r2SCAN molecular dynamics predicts that the N recoil in GaN [P63mc] (wurtzite, PKA bonded to 4 Ga, 192-atom supercell at 0 K, recoil direction [0.11 0.08 -0.19 -1], 10° from the direction to a bonded neighbor, impact parameter 0.3 Å with the Ga atom 1.9 Å ahead, single trajectory at a PKA energy of 32.6 eV) has a time of the highest potential energy of 5.5 fs, a distance of the struck atom from its site (at the highest potential energy) of 0.93 Å, a closest Ga-Ga approach in the cell of 2.10 Å, a closest Ga-N approach in the cell of 1.11 Å and a closest N-N approach in the cell of 1.26 Å.

r2SCAN molecular dynamics predicts that the Te recoil in Sb2Te3 (tetradymite structure, recoil atom with 6 Sb bonds, 140-atom supercell at 0 K, r2SCAN+rVV10 equilibrium lattice, kicked along [0.61 -1 0.39 -0.08], 37° off the nearest bond, line of flight 1.6 Å from the Te atom 4.0 Å ahead, one trajectory, recoil energy 20.6 eV) has a time of the highest potential energy of 299.6 fs, a distance of the struck atom from its site (at the highest potential energy) of 4.15 Å, a closest Sb-Sb approach in the cell of 2.71 Å, a closest Sb-Te approach in the cell of 2.23 Å and a closest Te-Te approach in the cell of 2.30 Å.

r2SCAN molecular dynamics predicts that the Hf recoil in HfO2 (monoclinic baddeleyite, a < b < c, β = 99°, bonded to 7 O, 192-atom supercell at 0 K, recoil about 3° off a bond axis, pointing away from that neighbour, 16° from pointing at a bonded neighbour, 68° from the c axis, impact parameter 0.6 Å to the O atom 2.1 Å ahead, single trajectory at 61.6 eV recoil energy) has a time of the highest potential energy of 153.9 fs, a distance of the struck atom from its site (at the highest potential energy) of 4.20 Å, a closest Hf-Hf approach in the cell of 1.94 Å, a closest Hf-O approach in the cell of 1.54 Å and a closest O-O approach in the cell of 1.71 Å.

r2SCAN molecular dynamics predicts that the As recoil in AlAs [F-43m] (46.9 eV PKA bonded to 4 Al, 144-atom supercell, 0 K, recoil along [-0.08 -1 -0.75], 33° from the direction to a bonded neighbor, impact parameter 0.6 Å relative to the As atom 4.0 Å ahead, single trajectory) has a time of the highest potential energy of 206.6 fs, a distance of the struck atom from its site (at the highest potential energy) of 5.71 Å, a closest Al-Al approach in the cell of 2.20 Å, a closest Al-As approach in the cell of 1.73 Å and a closest As-As approach in the cell of 1.63 Å.

r2SCAN molecular dynamics gives the Mo recoil in MoS2 (2H structure, 6-fold S coordination, 150 atoms per simulation cell, 0 K, r2SCAN+rVV10 lattice, initial velocity ≈3° from [-1010] and 38° from one of the atom's outgoing bond vectors, along a line missing the S 1.9 Å ahead by 1.5 Å, single 42.8 eV recoil event) a time of the highest potential energy of 74.4 fs, a distance of the struck atom from its site (at the highest potential energy) of 2.95 Å, a closest Mo-Mo approach in the cell of 1.90 Å, a closest Mo-S approach in the cell of 1.80 Å and a closest S-S approach in the cell of 1.78 Å.

r2SCAN molecular dynamics predicts that the Ga recoil in GaP [F-43m] (single 14.3 eV recoil event in a 144-atom cell at 0 K, 4-fold P coordination, launched ~3° from [110] and 38° from the vector to a bonded neighbour, initial line of flight passing 0.2 Å from the Ga atom 3.9 Å ahead) has a time of the highest potential energy of 205.9 fs, a distance of the struck atom from its site (at the highest potential energy) of 3.69 Å, a closest Ga-Ga approach in the cell of 2.06 Å, a closest Ga-P approach in the cell of 1.89 Å and a closest P-P approach in the cell of 2.80 Å.